DFT results

precomplex for the vapor-phase conversion of HfI4 and B(OH)(OSiH3)2 into Hf(OB(OSiH3)2)I3 and HI, singlet; second reactant: a molecular model of boron's hydroxyl; surface modeled: silica
functional: ωB97X-D3(BJ)
entropy with respect to the infinitely separated reactants (298 K, 1 bar): -181.1 J/(mol K)
length of the extra hafnium-oxygen bond connecting the two reaction partners: 2.35 angstrom
order of the additional hafnium-oxygen bond between the two reacting species from Mayer analysis: 0.27
net Hirshfeld charge on the first reactant moiety: -0.25 e

aqueous [Cd(C2H6O7P2)(H2O)4], octahedral, singlet, ligand bound by 2 phosphoryl O, protonated at alcohol O and phosphoryl O ×2; ligand, in any protonation state: 1-hydroxyethane-1,1-diphosphonate
functional: B3LYP-D4/C-PCM with no outer waters
shortest bond length from Cd to the ligand's phosphoryl O: 2.312 Å
longest bond length from Cd to the ligand's phosphoryl O: 2.328 Å
r_min(Cd–O_water): 2.335 angstrom
longest Cd–O(H2O) bond: 2.351 angstrom